Simulation summary

Compound  Functional  Remark  Exchange frequency per pathway with a surface atom at 25 °C [s⁻¹]  Exchange frequency per pathway with a surface atom at 100 °C [s⁻¹]  Exchange frequency per pathway with a surface atom at 250 °C [s⁻¹]  Exchange frequency per pathway with a surface atom at 400 °C [s⁻¹]
individual Ti atom on the (100) surface of Cu  transition-state theory on r2SCAN+rVV10  this method missed its lab check on barriers; the prefactor is assumed, and may be tenfold off  0.0034  3.5  9700  780000